DFT results

formula	symmetry	method	result
C10H16O2	P21	r2SCAN+rVV10	me* along b 8.5 mₑ; electron effective mass at 9° from the a axis 9.6 mₑ; effective mass of electrons at an angle of 9° to the normal of the ab plane 14 mₑ
NdCs3Sb2O6	P-3m1, #164	DFT-r2SCAN	effective mass of electrons in the (001) plane 1.1 mₑ; electron effective mass along [001] 10 mₑ
Tb2CeK3S6	C2/m, #12	r2SCAN+rVV10	effective mass of electrons at an angle of 4° to the normal of the ab plane 0.77 mₑ; electron mass transverse to that direction 0.70 mₑ
Rb3CmF8	I4/mmm	DFT-r2SCAN	effective mass of electrons in the (001) plane 17 mₑ; electron effective mass along [001] 17 mₑ
AgMo3O16P3	P-1, #2	r2SCAN+U	electron effective mass at 5° from the a axis 2.9 mₑ; electron effective mass m* along a direction tilted 9° from the reciprocal axis b* 18 mₑ
GdCs3F6	I4/m, #87	DFT-r2SCAN	effective mass of electrons in the (001) plane 0.50 mₑ; electron effective mass along [001] 0.60 mₑ
MgMnF5	P21/c	r2SCAN+U	effective electron mass in the a direction 5.4 mₑ
PdSeICl	P-1, #2	r2SCAN+rVV10	electron effective mass at 15° from [11−1] 0.39 mₑ; electron effective mass at 4° from [111] 0.97 mₑ; electron effective mass at 25° from [1−10] 2.0 mₑ